crystal, system, method, remark, ⁷¹Ga QCC (C_Q) [MHz]
a-InGaZnO4 model prepared by cooling at 3 K/ps, "Ga atom (bonded to 5 O at 1.85 to 2.22 Å), defect-free, quenched sample 3", LAK on r2SCAN geometries, such values missed their lab check; a learned potential made the glass, -15.0